DFT (r2SCAN) predicts that GdGa (Cmcm) has a mass per unit volume of 7.72 g cm⁻³, an E_hull (compound itself excluded from the hull) of -36 meV/atom, a cohesive energy of 4.13 eV atom⁻¹ and a DOS(EF) of 0.65 per eV per atom.
HSE06+D3 gives ordered Mg0.5Zn0.5Te (I-42d, #122) a heat of formation of -0.74 eV atom⁻¹.
r2SCAN with the RPA's correction gives tetragonal Ni3Ta a RPA-corrected mean E_vac for a set of vacancies of 1.80 eV.
hybrid DFT (HSE06) predicts that TaCuAg2Te4 (P-42m, #111) has a calculated bandgap of 1.82 eV.
DFT (r2SCAN) predicts that TlNb2Ta13 (P4/nmm, #129) has a heat of formation of 0.04 eV atom⁻¹.
DFT (r2SCAN) gives KBaHO (P4/nmm) an EST (hole) of 0.49 eV and a depth of the in-gap state of the self-trapped hole of 1.72 eV.
r2SCAN+rVV10 predicts that CuK2Fr3Sb2 (R-3m, #166) has a magnetic moment per atom of 0.00 μB per atom.
DFT (r2SCAN) predicts that a Pt3Ta(101) slab (Pmmn, #59) has a work function φ of 5.26 eV.
DFT (r2SCAN) predicts that HfMgLu2N4 (I4/mmm, #139) has a G of 151 GPa and a tensile modulus of 360 GPa.
DFT (r2SCAN) gives an Al3Cu4(001) slab (Cmcm, #63) a work function φ of 4.68 eV.
hybrid DFT (HSE06) predicts that La7Ti8Sb8AsO48 (P3) has a heat of formation of -2.59 eV atom⁻¹.
DFT (r2SCAN) predicts that Ta4Ba5O14 (Amm2, #38) has a heat of formation of -3.17 eV atom⁻¹.
DFT (r2SCAN) predicts that a SnNiLi(101) slab (Pnma, #62) (non-spin-polarized) has a work function φ of 3.29 eV.
DFT (r2SCAN) predicts that AlFe3Ta2Sb (R3m, #160) has a bulk modulus B0 of 205 GPa.
DFT (r2SCAN) predicts that Ba4Nb3O12 (P63mc) has a cell volume per atom of 14.9 Å3/atom.
G0W0 from r2SCAN predicts that NbKSe2 (P6_3/mmc, #194) (start: r²SCAN) has a min. Eg^dir (G0W0, r2SCAN start) of 1.36 eV and a difference between the direct and fundamental band gaps (G0W0 from r2SCAN) of 0.25 eV.
rev-vdW-DF2 gives MoNb6TiO20 (Pm, #6) a mass per unit volume of 4.36 g cm⁻³ and an E_hull (compound itself excluded from the hull) of 41 meV/atom.
hybrid DFT (HSE06) predicts that Ta4Cu2O11 (C2/c, #15) has a cell volume per atom of 12.3 Å3/atom.
DFT (r2SCAN) gives Nb12Ga3MnO35F (P1, #1) a mass per unit volume of 5.27 g cm⁻³, an E_hull (compound itself excluded from the hull) of 81 meV/atom and a cohesive energy of 6.33 eV atom⁻¹.
DFT (r2SCAN) gives Al2MnB (Cmcm, #63) a maximum on-site magnetic moment of 1.08 μ_B, a μ0M of 0.00 T, a modulus of the electron spin polarization P(EF) of 0.00 % and an energy of the lowest non-ferromagnetic order relative to the ferromagnetic state of -49 meV per magnetic atom.
r2SCAN+rVV10 gives Pb2K2Te3 (C2/c, #15) a mass per unit volume of 5.36 g cm⁻³, an E_hull (compound itself excluded from the hull) of 19 meV/atom and a cohesive energy of 3.01 eV atom⁻¹.
DFT (r2SCAN) predicts that TaHfLuN4 (Cmc2_1, #36) has a magnetic moment per atom of 0.00 μB per atom.
DD-r2SCANH with spin-orbit coupling gives RbGaF3 (P4/nmm) an excess of the smallest direct bandgap over the fundamental bandgap at the DD-r2SCANH level of 0.35 eV.
r2SCAN+rVV10 predicts that the (001) surface of Pb2AcBr2F5 (P4/nmm) has an E_surf of 0.20 J m⁻².
DFT (r2SCAN) predicts that a Ru3Ti4(10-11) slab (R-3, #148) has an E_surf of 2.67 J m⁻².
r2SCAN+U gives an ordered Ba0.5Sr0.5Ni2V2O8(101) slab (I-4c2, #120) an E_surf of 0.87 J m⁻².
the study of doping limits (r2SCAN, against HSE06's band edges) predicts that Ga2TlKS4 (C2/c, #15) has an n-type Fermi-level limit below EC of 1.00 eV.
hybrid DFT (HSE06) gives AlLaSrBaO5 (Fmmm, #69) a cell volume per atom of 14.9 Å3/atom.
TASK gives Al2Ir3Ru2ZrHf2LiSi (P3m1, #156) a calculated TASK band gap indirectness (E_dir − Eg) of 0.05 eV.
r2SCAN+rVV10 gives a Cd7Sb2Te4(100) slab (P4_2/nmc, #137) an E_surf of 0.42 J m⁻².
DFT (r2SCAN) gives the H_i defect in Al4CuPt (P4/mmm, #123) (remark: in a cell of 12 atoms) a H–host binding energy for a single guest atom of -0.45 eV and a volume change on inserting one H atom of 2.2 Å^3.
DFT (r2SCAN) predicts that Hf6N2Te (C222_1, #20) has a heat of formation of -1.03 eV atom⁻¹.